Calculated properties

DFT-HSE06 run on Bi4As2SeS3 [No. 8] (remark: doubtful: it includes the strain energy of another functional's geometry) finished: enthalpy of mixing ΔH_mix from the C2/m end members Bi2AsS2 and Bi2AsSe2 = 3.513 meV/atom
DFT-HSE06 run on Bi2AsSeS [C2/m] (remark: doubtful: it includes the strain energy of another functional's geometry) finished: enthalpy of mixing ΔH_mix from the C2/m end members Bi2AsS2 and Bi2AsSe2 = -0.848 meV/atom